{"formula": "iridium monoboride", "sg": "#194", "case": "neutral Ir vacancy, 32-atom cell, Ir-rich", "xc": "r2SCAN", "defect formation enthalpy ΔH_f [eV]": 1.9}
{"formula": "Ag2Al2Cu", "sg": "#166", "case": "neutral Al antisite on the Ag site, 35-atom cell, from the pure elements", "xc": "SOGGA", "remark": "doubtful: it includes the strain energy of another functional's geometry", "defect formation enthalpy ΔH_f [eV]": -0.2}
{"formula": "CuMo2Ti3", "sg": "#123", "case": "neutral Mo vacancy, 24-atom cell, from the pure elements", "xc": "PBEsol", "defect formation enthalpy ΔH_f [eV]": 2.0}
{"formula": "CrFe4Ir", "sg": "#216", "case": "neutral Ir vacancy, 24-atom cell, from the pure elements", "xc": "r2SCAN", "remark": "doubtful: it includes the strain energy of another functional's geometry", "defect formation enthalpy ΔH_f [eV]": 3.5}
{"formula": "Al6CoNi4Rh", "sg": "#25", "case": "neutral Ni vacancy (site 4 of 4), 24-atom cell, from the pure elements", "xc": "LDA", "remark": "doubtful: it includes the strain energy of another functional's geometry", "defect formation enthalpy ΔH_f [eV]": 1.2}
{"formula": "ordered Sn0.5Si2.5Ge2C", "sg": "#156", "case": "neutral Ge vacancy (site 2 of 4), 36-atom cell, from the pure elements", "xc": "r²SCAN+SOC", "defect formation enthalpy ΔH_f [eV]": 2.8}
{"formula": "La2Au3Ga5", "sg": "P-4m2", "case": "neutral Ga vacancy (site 2 of 4), 30-atom cell, from the pure elements", "xc": "r²SCAN+D3(BJ)", "remark": "doubtful: it includes the strain energy of another functional's geometry", "defect formation enthalpy ΔH_f [eV]": 1.0}
{"formula": "Cu2Ru3TaTi4", "sg": "#8", "case": "neutral Ta antisite on the Ti site (site 4 of 4), 30-atom cell, from the pure elements", "xc": "MACE-MPA-0 (machine-learned potential)", "defect formation enthalpy ΔH_f [eV]": 0.7}